DFT results

Compound & Space group & Case & Functional & Result \\
\hline
GaPtMg & I4mm & - & PET-OMat-S (machine-learned potential) & shear modulus (VRH average) 32.18 GPa; E$_{VRH}$ 87.18 GPa; elastic constant C$_{11}$ 122.7 GPa; elastic constant C$_{12}$ 112.1 GPa; elastic constant C$_{13}$ 73.58 GPa; elastic constant C$_{33}$ 138.3 GPa \\
RhYC & P4$_2$/mmc & lattice parameters set to YCoC values & PBEsol & elastic constant C$_{33}$ 177.8 GPa; elastic constant C$_{44}$ 55.00 GPa; Hill-averaged Poisson ratio 0.358; longitudinal acoustic velocity (polycrystalline average) 6.290 km s⁻¹; transverse sound velocity v$_t$ of the polycrystalline aggregate 2.957 km s⁻¹; Debye characteristic temperature from elastic data 405.3 K \\